Within r2SCAN, ScAgAs2 (space group P4/nmm) is found to have a mean atoms-in-molecules (AIM) basin volume for Sc of 11.4 Å3, a mean atoms-in-molecules (AIM) basin volume for Ag of 17.3 Å3 and a mean atoms-in-molecules (AIM) basin volume for As of 23.1 Å3.
iridium ditelluride (space group C2, no. 5) was studied in r2SCAN+rVV10, where its mean atoms-in-molecules (AIM) basin volume for Ir equals 20.1 Å3 and its mean atoms-in-molecules (AIM) basin volume for Te equals 26.5 Å3.
Ag8OF6 (space group R-3) was studied in r2SCAN, where its mean atoms-in-molecules (AIM) basin volume for Ag equals 17.4 Å3, its mean atoms-in-molecules (AIM) basin volume for O equals 10.1 Å3 and its mean atoms-in-molecules (AIM) basin volume for F equals 12.5 Å3.
Within r2SCAN, Dy2Mo3O10(SeO3)2·H2O (space group P21/m, no. 11) is found to have a mean atoms-in-molecules (AIM) basin volume for Dy of 13.2 Å3, a mean atoms-in-molecules (AIM) basin volume for Mo of 9.1 Å3, a mean atoms-in-molecules (AIM) basin volume for H of 1.7 Å3, a mean atoms-in-molecules (AIM) basin volume for Se of 15.2 Å3 and a mean atoms-in-molecules (AIM) basin volume for O of 14.7 Å3.
Co3Zr2 (space group Cmce, no. 64) was studied in r2SCAN, where its mean atoms-in-molecules (AIM) basin volume for Zr equals 14.6 Å3 and its mean atoms-in-molecules (AIM) basin volume for Co equals 15.9 Å3.
Within r2SCAN, TaNiPt6 (space group Fmmm) is found to have a mean atoms-in-molecules (AIM) basin volume for Ta of 11.7 Å3, a mean atoms-in-molecules (AIM) basin volume for Ni of 10.7 Å3 and a mean atoms-in-molecules (AIM) basin volume for Pt of 16.2 Å3.
Within r2SCAN, Al3Zn2Ag2 (space group C2/m, no. 12) is found to have a mean atoms-in-molecules (AIM) basin volume for Ag of 19.8 Å3, a mean atoms-in-molecules (AIM) basin volume for Zn of 15.9 Å3 and a mean atoms-in-molecules (AIM) basin volume for Al of 14.2 Å3.
AuLa2Sb (space group Cmcm, no. 63) was studied in r2SCAN+rVV10, where its mean atoms-in-molecules (AIM) basin volume for La equals 24.3 Å3, its mean atoms-in-molecules (AIM) basin volume for Au equals 33.7 Å3 and its mean atoms-in-molecules (AIM) basin volume for Sb equals 42.4 Å3.
Within r2SCAN, CaCu5In (space group R-3m) is found to have a mean atoms-in-molecules (AIM) basin volume for Ca of 13.0 Å3, a mean atoms-in-molecules (AIM) basin volume for Cu of 14.8 Å3 and a mean atoms-in-molecules (AIM) basin volume for In of 21.1 Å3.
Rh2Ce3Ge2 (space group Pbcm, no. 57) was studied in r2SCAN, where its mean atoms-in-molecules (AIM) basin volume for Ce equals 21.6 Å3, its mean atoms-in-molecules (AIM) basin volume for Rh equals 21.2 Å3 and its mean atoms-in-molecules (AIM) basin volume for Ge equals 23.1 Å3.
Within r2SCAN, Ga2CuRh4Mg (space group P4/mmm, no. 123) is found to have a mean atoms-in-molecules (AIM) basin volume for Mg of 4.8 Å3, a mean atoms-in-molecules (AIM) basin volume for Rh of 17.4 Å3, a mean atoms-in-molecules (AIM) basin volume for Cu of 10.4 Å3 and a mean atoms-in-molecules (AIM) basin volume for Ga of 11.5 Å3.
Within r2SCAN, AuCu3-type Pd3Sc is found to have a mean atoms-in-molecules (AIM) basin volume for Sc of 9.9 Å3 and a mean atoms-in-molecules (AIM) basin volume for Pd of 17.6 Å3.
Ni12Cu2Si7 (space group P-6) was studied in r2SCAN, where its mean atoms-in-molecules (AIM) basin volume for Ni equals 10.9 Å3, its mean atoms-in-molecules (AIM) basin volume for Cu equals 11.2 Å3 and its mean atoms-in-molecules (AIM) basin volume for Si equals 10.9 Å3.
Within r2SCAN, yttrium chromate(VI) (space group Fddd, no. 70) is found to have a mean atoms-in-molecules (AIM) basin volume for Y of 12.2 Å3, a mean atoms-in-molecules (AIM) basin volume for Cr of 7.0 Å3 and a mean atoms-in-molecules (AIM) basin volume for O of 15.8 Å3.
Rh2Mg3Sr (space group P6/mmm, no. 191) was studied in r2SCAN, where its mean atoms-in-molecules (AIM) basin volume for Sr equals 20.1 Å3, its mean atoms-in-molecules (AIM) basin volume for Mg equals 8.3 Å3 and its mean atoms-in-molecules (AIM) basin volume for Rh equals 40.1 Å3.
Within r2SCAN, InZrTe (space group P4/nmm) is found to have a mean atoms-in-molecules (AIM) basin volume for In of 24.6 Å3, a mean atoms-in-molecules (AIM) basin volume for Zr of 16.4 Å3 and a mean atoms-in-molecules (AIM) basin volume for Te of 31.9 Å3.
DBTTF (space group P2/c, no. 13) was studied in r2SCAN+rVV10, where its mean atoms-in-molecules (AIM) basin volume for C equals 10.7 Å3, its mean atoms-in-molecules (AIM) basin volume for H equals 6.8 Å3 and its mean atoms-in-molecules (AIM) basin volume for S equals 25.9 Å3.
VSc2Tl3Se6 (space group C2/m, no. 12) was studied in r2SCAN+rVV10, where its mean atoms-in-molecules (AIM) basin volume for Tl equals 28.2 Å3, its mean atoms-in-molecules (AIM) basin volume for Sc equals 10.8 Å3, its mean atoms-in-molecules (AIM) basin volume for V equals 11.2 Å3 and its mean atoms-in-molecules (AIM) basin volume for Se equals 30.1 Å3.
PdAcI (space group R-3m, no. 166) was studied in r2SCAN+rVV10, where its mean atoms-in-molecules (AIM) basin volume for Pd equals 25.8 Å3, its mean atoms-in-molecules (AIM) basin volume for Ac equals 26.5 Å3 and its mean atoms-in-molecules (AIM) basin volume for I equals 51.9 Å3.
Within r2SCAN, Zn6GdLaSi3 (space group P-6, no. 174) is found to have a mean atoms-in-molecules (AIM) basin volume for La of 21.7 Å3, a mean atoms-in-molecules (AIM) basin volume for Gd of 18.3 Å3, a mean atoms-in-molecules (AIM) basin volume for Zn of 15.7 Å3 and a mean atoms-in-molecules (AIM) basin volume for Si of 21.0 Å3.
Within r2SCAN, Al2ZnAu5 (space group C2/c, no. 15) is found to have a mean atoms-in-molecules (AIM) basin volume for Au of 22.7 Å3, a mean atoms-in-molecules (AIM) basin volume for Zn of 13.4 Å3 and a mean atoms-in-molecules (AIM) basin volume for Al of 7.1 Å3.
Within r2SCAN+rVV10, C6H6CdN4 (space group P-1) is found to have a mean atoms-in-molecules (AIM) basin volume for Cd of 17.2 Å3, a mean atoms-in-molecules (AIM) basin volume for C of 12.0 Å3, a mean atoms-in-molecules (AIM) basin volume for N of 17.3 Å3 and a mean atoms-in-molecules (AIM) basin volume for H of 6.8 Å3.
Within r2SCAN, Ti2TaZn2 (space group I4/mmm) is found to have a mean atoms-in-molecules (AIM) basin volume for Ti of 12.5 Å3, a mean atoms-in-molecules (AIM) basin volume for Ta of 22.8 Å3 and a mean atoms-in-molecules (AIM) basin volume for Zn of 16.3 Å3.
TcNpBaO6 (space group P312, no. 149) was studied in r2SCAN+U, where its mean atoms-in-molecules (AIM) basin volume for Ba equals 26.2 Å3, its mean atoms-in-molecules (AIM) basin volume for Np equals 14.5 Å3, its mean atoms-in-molecules (AIM) basin volume for Tc equals 10.7 Å3 and its mean atoms-in-molecules (AIM) basin volume for O equals 16.0 Å3.